Simulation summary

We ran rev-vdW-DF2 on Si(OEt)4 adsorbed on bare Ta(110) (coverage 0.81 per nm², intact) (remark: at best metastable, as a reacted form is lower in r2SCAN+rVV10) and found that its d_min(O_ads-Ta_surf) is 2.10 Å.